{"formula": "orthorhombic titanium disilicide (TiSi2)", "sg": "Fddd", "case": "migration of the gallium interstitial, axes labelled in order of increasing length, a to c", "xc": "optB86b-vdW on r2SCAN geometries", "remark": "not checked against measurements", "energy barrier for migration parallel to [100] [eV]": 0.46, "migration energy for three-dimensional diffusion [eV]": 0.54, "dissolution energy of Ga at the rate-limiting saddle point (reference: bulk gallium) [eV]": 3.18, "energy cost of the true interstitial over the most stable form, where it replaces a host atom on its site [eV]": 0.20, "Em for the direct interstitial mechanism, solute never residing on a host site [eV]": 0.33}
{"formula": "cubic OsAl", "sg": "Pm-3m", "case": "Os_i center", "xc": "r2SCAN", "remark": "this method missed its lab check on diffusion in compounds; uses lower magnetic states in which it wasn't relaxed", "migration barrier [eV]": 0.28, "diffusion activation energy Q, E_f + Em, stoichiometric composition at 300 °C [eV]": 6.56}